CuPtNi₂Al₂ (#38), +1.6% strain applied along the [001] axis by r2SCAN+rVV10 → density of states within about 0.2 eV of the Fermi level 0.411 states/eV per atom, energy relative to the unstrained cell 1.370 meV/atom, uniaxial stress, positive in tension 2.279 GPa
Zr₃S₂SeTe₃ (#146) by r2SCAN+D3(BJ) → density of states within about 0.2 eV of the Fermi level 0.102 states/eV per atom
Nb₂AlC MAX phase (#194) by DFT-r2SCAN → density of states within about 0.2 eV of the Fermi level 0.369 states/eV per atom
Ti₂AuAg (#25) by DFT (LDA) → density of states within about 0.2 eV of the Fermi level 1.303 states/eV per atom, mean Fermi velocity 2.444 10⁵ m/s, spin polarisation near the Fermi level 0.18 %, largest spin moment on one atom 0.408 μB
TiSe2 (P63/mmc) by vdW-DF-cx → density of states within about 0.2 eV of the Fermi level 0.449 states/eV per atom
C15b MgLaNi₄, (001) in-plane biaxial strain of +3% by DFT-r2SCAN → density of states within about 0.2 eV of the Fermi level 0.924 states/eV per atom, energy relative to the unstrained cell 11.33 meV/atom, mean in-plane stress, positive in tension 4.088 GPa
Hf6NO (R-3) by optB88-vdW → density of states within about 0.2 eV of the Fermi level 0.521 states/eV per atom
Sr₃Zn₄Si₂ (#12), at a pressure of 1.5 GPa by WC → density of states within about 0.2 eV of the Fermi level 0.393 states/eV per atom
Mg7Sn (Fm-3m), +2% biaxial strain in the (001) plane by SCAN → density of states within about 0.2 eV of the Fermi level 0.381 states/eV per atom
Y₂Ni₄AlGe₃ (#115), +3% strain applied along the [100] axis by HISS → density of states within about 0.2 eV of the Fermi level 0.413 states/eV per atom
Sc₃Co₄Hg (#166), in the Sc₃Co₄Zn lattice by DFT-r2SCAN → density of states within about 0.2 eV of the Fermi level 0.495 states/eV per atom
FeV₂S₆ (#12) by optB88-vdW (remark: doubtful) → density of states within about 0.2 eV of the Fermi level 0.411 states/eV per atom
PbBiTe₃ (#11) by DFT (LDA) → density of states within about 0.2 eV of the Fermi level 0.450 states/eV per atom
Sr₂RhCdN (#123), -2% strain applied along the [001] axis by DFT (LDA) → density of states within about 0.2 eV of the Fermi level 0.372 states/eV per atom, energy relative to the unstrained cell 7.737 meV/atom, uniaxial stress, positive in tension -5.792 GPa
Nd₃Pt₂In₃ (#189) by GAM (remark: doubtful) → density of states within about 0.2 eV of the Fermi level 3.200 states/eV per atom
NbWS₄ (#10) by DFT (LDA) → density of states within about 0.2 eV of the Fermi level 0.480 states/eV per atom
MoAs₂ (#12), (001) biaxial strain, ε∥ = +3.6%, ε⊥ = 0 by SCAN+rVV10 → density of states within about 0.2 eV of the Fermi level 0.430 states/eV per atom
AsS (#216) by rev-vdW-DF2 → density of states within about 0.2 eV of the Fermi level 0.645 states/eV per atom, mean Fermi velocity 6.769 10⁵ m/s, energy relative to the C2/c structure 602.2 meV/atom
Pd₃In (#225), in the Pd₃Al lattice by DFT-PBEsol → density of states within about 0.2 eV of the Fermi level 0.361 states/eV per atom, mean Fermi velocity 7.264 10⁵ m/s
YPt₂Ge₂ (#129) by DFT-r2SCAN → density of states within about 0.2 eV of the Fermi level 0.491 states/eV per atom
Ni₃AuSn₃ (#8) by DFT-r2SCAN → density of states within about 0.2 eV of the Fermi level 0.465 states/eV per atom
DyAgCu₄ (#216), in the UAgCu₄ lattice by LDA+U (remark: doubtful: the run may have ended in a false, metastable or unconverged electronic or spin state) → density of states within about 0.2 eV of the Fermi level 1.151 states/eV per atom, spin polarisation near the Fermi level -47.13 %, largest spin moment on one atom 4.420 μB
Ta₂Nb₂VC₅ (#160), (0001) in-plane biaxial strain of -0.75% by vdW-DF-C09 → density of states within about 0.2 eV of the Fermi level 0.390 states/eV per atom
AlTa₃ (#71) by LAK → density of states within about 0.2 eV of the Fermi level 0.669 states/eV per atom, mean Fermi velocity 3.687 10⁵ m/s
Ti₄Co₅Al (#123) by DFT-r2SCAN → density of states within about 0.2 eV of the Fermi level 0.495 states/eV per atom, spin polarisation near the Fermi level 71.24 %, largest spin moment on one atom 1.301 μB
WNi₂ (#63), (001) in-plane biaxial strain of +1% by MS-PBEl → density of states within about 0.2 eV of the Fermi level 0.732 states/eV per atom
V₂Au (#12), (100) biaxial strain, ε∥ = +1%, ε⊥ = 0 by mBEEF → density of states within about 0.2 eV of the Fermi level 1.003 states/eV per atom
Co₃Pd₅ (#123), (001) in-plane biaxial strain of -3% by DFT-r2SCAN → density of states within about 0.2 eV of the Fermi level 0.695 states/eV per atom, spin polarisation near the Fermi level -55.91 %, largest spin moment on one atom 2.201 μB, orbital moment of the most magnetic element 0.095 μB, mean in-plane stress, positive in tension -9.320 GPa
Fe₆InGe (#123) by GAM → density of states within about 0.2 eV of the Fermi level 0.702 states/eV per atom, spin polarisation near the Fermi level -49.30 %, largest spin moment on one atom 2.807 μB
Ti₄CoCu₃ (#25) by BLYP → density of states within about 0.2 eV of the Fermi level 1.165 states/eV per atom, spin polarisation near the Fermi level 1.44 %, largest spin moment on one atom 0.070 μB
Pt₃Ni (#123) by vdW-DF-C09 → density of states within about 0.2 eV of the Fermi level 1.634 states/eV per atom, mean Fermi velocity 3.127 10⁵ m/s, spin polarisation near the Fermi level -18.43 %, largest spin moment on one atom 0.635 μB
CoAu₅ (#12) by DFT-PBEsol → density of states within about 0.2 eV of the Fermi level 0.829 states/eV per atom, spin polarisation near the Fermi level -65.54 %, largest spin moment on one atom 1.763 μB